## CrFeO6Te (P42nm, no. 102)
r2SCAN+U results
density: 5.76 g/cc
formation energy ΔEcp relative to the most competing phases: 2 meV/atom

## Al3FeNbSc (P-3m1, no. 164), (10-10)-oriented surface
r²SCAN results
vacuum work function: 3.79 eV

## AgCsLa2Se4 (R3m, no. 160)
HSE06 results
computed direct band gap: 2.70 eV
computed band-gap energy (incl. SOC): 2.29 eV

## Ac3AlO6 (P21/c, no. 14), (112)-oriented surface
r²SCAN results
surface energy γ: 0.67 J/m²

## B12Ir12NaSr4 (F222, no. 22), neutral Sr vacancy, Sr-rich growth conditions
r²SCAN results
formation energy E_f: 3.92 eV

## InP2Sc (P3m1, no. 156)
HSE06 results
computed direct band gap: 1.94 eV
computed band-gap energy (incl. SOC): 1.22 eV

## O4WY (P2/c, no. 13), (11-1)-oriented surface
r²SCAN results
ionisation energy: 3.95 eV

## N2NiSe2Zr2 (R-3m, no. 166)
r²SCAN results
magnetic moment: 0.00 μB per atom